First-principles data

crystal, symmetry, method, one-dimensional r.m.s. amplitude of vibration of titanium atoms at 298 K [Å], one-dimensional r.m.s. amplitude of vibration of manganese atoms at 298 K [Å], one-dimensional r.m.s. amplitude of vibration of cobalt atoms at 298 K [Å], one-dimensional r.m.s. amplitude of vibration of tin atoms at 298 K [Å]
TiMnCoSn, F-43m, r²SCAN, 0.101, 0.116, 0.126, 0.110